Computed values

Ba2YIn2Bi4 (C2/m) by r2SCAN+rVV10 => average Bader volume of Ba 30.2 Å^3, average Bader volume of Y 18.0 Å^3, average Bader volume of In 27.6 Å^3, average Bader volume of Bi 44.8 Å^3
MgPdSn2 (P21/m) by DFT (r2SCAN) => ρ × λ (worst axis) 23.8 ×10⁻¹⁶ Ω m²
In2GeTe6 (C2/c) by r2SCAN+rVV10 => second-order elastic constant C46 5.8 GPa
AcMgIO6 (P312) by DFT (r2SCAN) => minimum I–O interatomic distance 1.88 angstrom, minimum Mg–O interatomic distance 2.07 angstrom, minimum Ac–O interatomic distance 2.53 angstrom
C6H8ClNO (P2_1/c) by r2SCAN+rVV10 => 2p orbital population per N atom (occupied states) 3.5, mean energy of the filled nitrogen 2p states measured from the valence band edge -6.63 eV, 3p orbital population per Cl atom (occupied states) 5.7, mean energy of the filled chlorine 3p states measured from the valence band edge -0.23 eV
C4H8ErNO8 (P2_1) by r2SCAN+rVV10 => 2p orbital population per N atom (occupied states) 4.2, mean energy of the filled nitrogen 2p states measured from the valence band edge -7.15 eV, 1s orbital population per H atom (occupied states) 0.6, mean energy of the filled hydrogen 1s states measured from the valence band edge -6.09 eV, 5d orbital population per Er atom (occupied states) 1.2, mean energy of the filled erbium 5d states measured from the valence band edge -4.01 eV
CaYAgZn (P4mm) by DFT (r2SCAN) => g(EF) 0.61 per eV per atom
CoN2Se2 (C2/m) by r2SCAN+rVV10 => interband ε2 at 0.5 eV 5.4, interband ε2 at 0.75 eV 1.0, interband ε2 at 1 eV 6.5, interband ε2 at 1.25 eV 4.6, interband ε2 at 1.5 eV 10, interband ε2 at 2 eV 9.8
Mg3Ni7As4 (C2/m) by DFT (r2SCAN) => average QTAIM charge of Mg 1.65 e, average QTAIM charge of Ni -0.23 e, average QTAIM charge of As -0.84 e
Ba5Ga5Bi (P-6m2) by DFT (r2SCAN) => reflectivity (450 nm) 49 %, reflectivity (550 nm) 47 %, reflectivity (633 nm) 52 %, reflectivity (650 nm) 53 %
Pb2MgPuO8 (Cmmm) by DFT (r2SCAN) => calculated Eg (direct) 1.13 eV, calculated Eg^SOC 0.99 eV
CaSiO3 (C2/m) by DFT (r2SCAN) => 3p orbital population per Si atom (occupied states) 0.9, mean energy of the filled silicon 3p states measured from the valence band edge -4.04 eV, 2p orbital population per O atom (occupied states) 5.2, mean energy of the filled oxygen 2p states measured from the valence band edge -2.23 eV
Ba2Au2SnP (P-6m2) by DFT (r2SCAN) => interband ε2 at 0.5 eV 6.5, interband ε2 at 0.75 eV 8.5, interband ε2 at 1 eV 9.1, interband ε2 at 1.25 eV 15, interband ε2 at 1.5 eV 16, interband ε2 at 2 eV 10
Ni3Sn(PO4)4 (Pm) by r2SCAN+U => volume dependence of the magnetic moment, ∂ln m/∂ln V 0.86, incompressibility K 63.6 GPa
Rh6Ir2Cu (C2/m) by DFT (r2SCAN) => ratio of absorption cross-section to particle volume for a small sphere suspended in water at wavelengths of 400 to 700 nm 6.9 μm²/μm³, ratio of absorption cross-section to particle volume for a small sphere suspended in water at wavelengths of 700 to 1350 nm 1.4 μm²/μm³
Mo3Mn3Si2 (R32) by DFT (r2SCAN) => average Bader volume of Mo 14.9 Å^3, average Bader volume of Mn 11.1 Å^3, average Bader volume of Si 14.8 Å^3
Rb4AgBr5 (I4) by r2SCAN+rVV10 shifted to the HSE06 gap => refractive index at 589 nm (E ⊥ c) 1.71, c-axis refractive index at 589 nm 1.70
AgPdSbO4 (Imma) by DFT (r2SCAN) => second-order elastic constant C44 59.1 GPa, second-order elastic constant C55 6.9 GPa, second-order elastic constant C66 11.5 GPa
RuSiON5H12F7 (Pc) by r2SCAN+rVV10 => 4d orbital population per Ru atom (occupied states) 6.1, mean energy of the filled ruthenium 4d states measured from the valence band edge -1.98 eV, 3p orbital population per Si atom (occupied states) 0.6, mean energy of the filled silicon 3p states measured from the valence band edge -5.71 eV, 2p orbital population per O atom (occupied states) 3.9, mean energy of the filled oxygen 2p states measured from the valence band edge -6.07 eV
Co2AlSi2 (P-3m1) by DFT (r2SCAN) => ρ × λ (worst axis) 22.0 ×10⁻¹⁶ Ω m²
CsPaBr4 (C2/m) by hybrid DFT (HSE06) => calculated band gap 0.91 eV
Ni2GaAs (P2_1/c) by hybrid DFT (HSE06) => calculated band gap 0.00 eV
Ba2FeS3 (Pnma) by r2SCAN+rVV10 => formation enthalpy -1.83 eV per atom
Sr2Ga2Al3 (C2/m) by DFT (r2SCAN) => ρ × λ (worst axis) 30.9 ×10⁻¹⁶ Ω m²
MgHf2In3 (Cmmm) by DFT (r2SCAN) => bare intraband plasma frequency ħω_p 4.38 eV, smallest principal Drude plasma energy ħω_p 3.89 eV, lowest volume plasmon energy Ep 13.34 eV, αs (opaque sample) 45 %, light transmittance τv of a 10 nm layer 18 %, bandwidth of hyperbolic dispersion 0.00 eV
Sc3PdPt2 (P4/mmm) by DFT (r2SCAN) => density of states at the Fermi level with spin-orbit coupling 0.58 per eV per atom
TlPbIrO4 (Imma) by DFT (r2SCAN) => wavelength at the reflectance minimum 660 nm, reflectance at the dip minimum 14 %
Mn3Am2Sb4S12 (C2/m) by DFT (r2SCAN) => average Bader volume of Mn 11.3 Å^3, average Bader volume of Am 20.4 Å^3, average Bader volume of Sb 21.9 Å^3, average Bader volume of S 25.0 Å^3
MgPdSn (F-43m) by DFT (r2SCAN) => minimum Mg–Pd interatomic distance 2.73 angstrom, minimum Pd–Sn interatomic distance 2.73 angstrom
sodalite-type Sr4Al6O12Te by r2SCAN shifted to the HSE06 gap => threshold energy for direct absorption of 10 per micrometer 4.72 eV, α at 589 nm (direct transitions only) 0.00 per μm, ideal solar cell efficiency for a 0.5 μm thick absorber with direct absorption only 0.3 %
Cr2NiRh (Pmmn) by DFT (r2SCAN) => g(EF) 0.83 per eV per atom
CsCu3Zn2V2O10Cl (C2) by DFT (r2SCAN) => energy above hull (E_hull) 17 meV atom⁻¹, cohesion energy 4.63 eV per atom, crystal density 4.22 g/cm3